Task: estimate the a collision-limit estimate on r2SCAN-D4//PBE0-D3(BJ) with Lindemann falloff result for the gas-phase reaction MoOCl2 → MoCl2 + O (remark: not checked against measurements).
Answer: decadic logarithm of the maximum rate coefficient in s⁻¹ at 300 °C in 100 Pa of N2 -45.3

Task: estimate the PBEsol on r2SCAN+rVV10 geometries result for anatase TiO2:Y (2 Y replacing Ti, 1 O vacancy, 8-formula-unit cell) (lowest arrangement found, stress-free, space group P1, the ideal anatase cell's axes a ≤ b) (remark: not checked against measurements; the anatase cell is probably only metastable; the anatase cell is partly reconstructed).
Answer: mean O Born charge Z* parallel to a -2.61 e, mean oxygen dynamical effective charge along the b axis -2.47 e and average c-axis Born charge of oxygen -2.62 e